DFT results

amorphous MoO3 with 4.1 OH per nm² (a model of molybdenum's native oxide), carrying the product of MoOCl4 → MoOCl3* + Cl*, reaction MoOCl3* + H2 → MoHCl3(OH)*, 1.46 nm² cell / rev-vdW-DF2//r2SCAN+rVV10 (remark: not checked against measurements; one patch of a glass that a learned potential made; the precursor's own reaction is doubtful) / activation barrier from the adsorbed state: 2.19 eV / TS energy relative to separated reactants: 2.17 eV / ΔE, separated reactants → adsorbed products: 1.12 eV